DFT results

Formula, Space group, Method, Formation enthalpy [eV/atom]
Sr4SeS3, C2/m, r2SCAN, -2.44
Li2CaI4, C2/m, r²SCAN+rVV10, -1.55